Simulation summary

| Compound | Case | Method | Remark | Weight of F-centered 2p orbitals in the fragmented anion's excess-electron orbital [%] | Weight of C-centered 2p orbitals in the fragmented anion's excess-electron orbital [%] | r.m.s. radius of the captured electron's orbital in the anion after dissociation [angstrom] |
|---|---|---|---|---|---|---|
| gaseous CH2FCHF2 | name: 1,1,2-trifluoroethane | ωB97M-V//ωB97X-D3(BJ) | the ion is at best metastable | 61 | 30 | 1.9 |